TiWCoCu (space group Pmmm, no. 47), +2% strain along [001], no Poisson relaxation
functional: DFT (r2SCAN)
lowest zone-center optical phonon frequency (negative if imaginary): 133.8 cm^-1

NaBC (space group P63/mmc), -1.5% biaxial strain in the (0001) plane
functional: DFT (r2SCAN)
lowest zone-center optical phonon frequency (negative if imaginary): 163.1 cm^-1